Computed values

Q: What does r2SCAN+rVV10 give for Mg2Hg2Te3I2 in I-4m2?
A: The theoretical density is 5.51 g/cm^3, the energy relative to competing phases is 38 meV atom⁻¹ and the cohesive energy (E_coh) is 2.40 eV/atom.

Task: estimate the r2SCAN result for YTa3S6 in P6322 (temperature: 300).
Answer: lattice thermal conductivity κ_L in the c direction at 300 K from the phonon BTE with the r2SCAN functional 6.26 W/(m·K)